sX-LDA predicts that MgSnSi2O7 (C2) (on the lattice of MgTiSi2O7) has a calculated band-gap energy of 5.70 eV.

MEAM (force field) predicts that PtNi7 (Cmmm) (+0.8% biaxial strain in the (001) plane) has a volume per atom of 11.5 Å³ per atom.

RS-DDH predicts that Mg4WTe3O16 (C2) (ε_biax = -1% in the (001) plane) has a calculated band-gap energy of 5.09 eV.

r2SCAN meta-GGA gives BaZnCu2P2 (P-3m1) an E_form of -0.49 eV per atom.

PET-OMAD-S (machine-learned potential) gives CaCoGe (C2/m) (6 GPa) a volume per atom of 17.3 Å³ per atom.

GGA-PBEsol gives URh2Si2 (Fmmm) (+2.25% biaxial strain in the (110) plane, other dimensions held) a mean nearest-neighbour (NN) spacing of 2.538 Å, a shortest bond length from Si to its first coordination sphere of 2.401 Å and a largest Si–ligand distance in the first coordination shell of 2.420 Å.

PET-OMat-S (machine-learned potential) predicts that Zr3NbCN2 (Imm2) has a Hill-averaged shear modulus GH of 120.6 GPa, an E_VRH of 301.7 GPa, a Poisson's ratio νH in the Hill approximation of 0.251, a polycrystalline P-wave velocity of 7.195 km/s, a speed of sound (shear waves, polycrystal) of 4.146 km/s and a ΘD (elastic) of 572.1 K.

HSE06 hybrid DFT predicts that W2Ru7Ir (P3m1) has a calculated band-gap energy of 0.00 eV.

r2SCAN+D3(BJ) gives ε-tellurium(IV) iodide (under uniaxial strain of +1.5% in the [001] direction) an energy difference ΔE with respect to the unstrained lattice of 0.418 meV atom⁻¹ and a stress along the uniaxial loading direction (positive for tension) of 0.217 GPa.

GGA-PBEsol predicts that dinickel germanide (Ni2Ge) (P63/mmc) has a density of states N(E) averaged over approximately EF ± 0.2 eV of 0.608 states/eV per atom.

SevenNet-l3i5 (machine-learned potential) predicts that MgCd4STe4 (I-4m2) (using the MgHg4STe4 cell parameters) has an elastic stiffness coefficient c44 of 17.07 GPa, a Poisson's ratio νH in the Hill approximation of 0.335, a polycrystalline P-wave velocity of 3.207 km/s, a speed of sound (shear waves, polycrystal) of 1.598 km/s and a ΘD (elastic) of 164.1 K.

HSE06 hybrid DFT predicts that Y3Co7Cu2 (R-3m) (on the lattice of Y3Co7Pt2) has a density of states N(E) averaged over approximately EF ± 0.4 eV of 0.412 states/eV per atom, a spin polarization near EF of 1.61 % and a maximum local spin moment of 2.009 Bohr magnetons.

HSE06+BSE predicts that Y3GaO6 (R3) has a refractive index at 589 nm including excitonic effects of 2.095.

r2SCAN meta-GGA predicts that Cu2BiBSe4 (Ama2) has an E_form of -0.11 eV per atom.

r2SCAN+D3(BJ) gives Bi6S2Te7 (C2/m) (ε_biax = -3% in the (100) plane) a cell parameter a of 22.04 Å, a unit-cell parameter b of 4.183 Å, a lattice parameter c of 13.85 Å, a calculated density of 7.310 g cm⁻³, a mean nearest-neighbour (NN) spacing of 2.944 Å and a shortest bond length from Bi to its first coordination sphere of 2.724 Å.

GGA-PBEsol gives GaBr2I (P63/mmc) a volume per atom of 38.4 Å³ per atom.

r2SCAN50 predicts that CaZnSiGeN4 (I-4) (+2% biaxial strain in the (001) plane) has a calculated minimum direct band gap of 6.773 eV.

r2SCAN+SOC gives TaNb6WC4 (P3m1) (2 GPa) a density of states N(E) averaged over approximately EF ± 0.4 eV of 0.375 states/eV per atom.

GGA-PBEsol predicts that Zr2Ta2NbRu (C2/m) has an E_form of -0.23 eV per atom.

MN15-L predicts that BaMgIn3 (I-4m2) has a density of states N(E) averaged over approximately EF ± 0.2 eV of 0.337 states/eV per atom.

PET-MAD-S 1.6 (machine-learned potential) gives Hf4ScGaN2 (P-6m2) (under uniaxial strain of -1% in the [1-100] direction) an energy difference ΔE with respect to the unstrained lattice of 1.285 meV atom⁻¹ and a stress along the uniaxial loading direction (positive for tension) of -2.468 GPa.

r2SCAN+rVV10 gives Ti3V2N4 (C2/m) (16 GPa) a density of states N(E) averaged over approximately EF ± 0.2 eV of 0.247 states/eV per atom.

PET-MAD-S 1.6 (machine-learned potential) gives Ba2IrCuIn4 (Amm2) an E_form of -0.46 eV per atom.

GGA-PBEsol predicts that ZrPd5Ga (P4/mmm) has a volume per atom of 15.8 Å³ per atom.